Simulation summary

Compound  System  Functional  Remark  Result
polar orthorhombic (Pca21) Hf0.5Zr0.5O2 with Dy on 18.8% of the cation sites and compensating vacancies on 4.69% of the O sites  stress-free, one quasi-random Hf13Zr13Dy6O61 cell  LDA  not checked against measurements; the polar phase is strongly distorted; a more distorted form of the stress-free polar phase is lower; uncertain, as one strain is very soft  arithmetic mean of the Voigt and Reuss bulk moduli 204 GPa; G_H 81 GPa
gaseous SiHMe2Cl  name: chlorodimethylsilane  ωB97M-V//ωB97X-D3(BJ)  the ion is at best metastable  Si 3p component of the MO hosting the attached electron after geometry relaxation of the anion 50 %; Cl 3p component of the MO hosting the attached electron after geometry relaxation of the anion 17 %; Si 3s component of the MO hosting the attached electron after geometry relaxation of the anion 16 %; H 1s component of the MO hosting the attached electron after geometry relaxation of the anion 11 %; rms radius of the added electron's orbital at the anion equilibrium geometry 2.0 angstrom